Calculated properties

Q: What does a collision-limit estimate on PBE0-D3(BJ) give for the gas-phase reaction InCl2(OEt) → InCl2 + OEt (remark: not checked against measurements)?
A: The log10(k∞,max/s⁻¹) at 200 °C is -9.5, the log10(k∞,max/s⁻¹) at 300 °C is -4.4 and the log10(k∞,max/s⁻¹) at 400 °C is -0.8.

Q: What does r²SCAN + a Boltzmann size-effect model give for L12 Cu3Pd (space group Pm-3m, no. 221) (J ⟂ [001] within the (110) surface plane, single crystal, Fuchs-Sondheimer-type diffuse surfaces with p = 0) (remark: not checked against measurements; its bulk resistivity comes from a calculation that missed its lab check)?
A: The ρ(295 K) of a square wire, w = h = 5 nm is 17.8 μΩ-cm, the ρ(295 K) of a square wire, w = h = 10 nm is 10.5 μΩ-cm and the ρ(295 K) of a square wire, w = h = 20 nm is 6.68 μΩ-cm.

Task: estimate the LAK on r²SCAN geometries result for an O atom (neighbours Ga at 1.84 Å (which has 4 O), Ga at 1.87 Å (4 O), Zn at 1.98 Å (3 O); 3.26 Å from the defect) at an O vacancy (charge +1; the missing O was bonded to 1 Ga and 2 Zn; nearest metals Zn at 1.6 Å, Zn at 2.0 Å, Ga at 2.8 Å, Ga at 3.2 Å and Ga at 3.4 Å) in amorphous GaZnO_x (Ga/Zn = 1/1) (remark: not checked against measurements; a learned potential made the glass; this form is never the stable one in HSE06).
Answer: ¹⁷O isotropic hfcc -41.2 MHz, oxygen-17 principal hyperfine parameter A of smallest magnitude -33.7 MHz, principal ¹⁷O hyperfine coupling constant of intermediate magnitude -34.1 MHz and oxygen-17 principal hyperfine parameter A of largest magnitude -55.9 MHz

Task: estimate the PBEsol ΔSCF on r²SCAN+rVV10 geometries result for an O atom (bonded to H and C, and to Ir of the surface) of intact adsorbed MeOH on clean Ir(111) (θ = 0.98 nm⁻²) (remark: not checked against measurements).
Answer: core-level O 1s binding-energy shift (relative to O bonded to H and C in gaseous MeOH, after adding the adsorbate-free surface's work function) -0.61 eV